crystal & system & theory & remark & adsorption energy (negative if bound) [eV] \\
\hline
CH₃I on the (101) face of low-cristobalite SiO₂ bearing 4.9 single silanol groups per nm² & undissociated, 0.61 molecules/nm² & rev-vdW-DF2//r2SCAN+rVV10 & the same calculation in r2SCAN+rVV10 missed its lab check & -0.39 \\